r2SCAN meta-GGA run on Cr2Te3 (P-31c) finished: modulus of rigidity = 28.8 GPa, modulus of elasticity in tension = 71.2 GPa, Poisson's ratio (μ) = 0.23, crystal density = 6.28 g/cm³, bulk modulus of elasticity = 44.0 GPa, universal anisotropy index A^U = 0.30; vs measured: density = 7 g/cm³